Calculated properties

Q: What does HSE06@PBE give for GaAl2PAs2 (P3m1)?
A: The calculated smallest direct gap is 2.213 eV.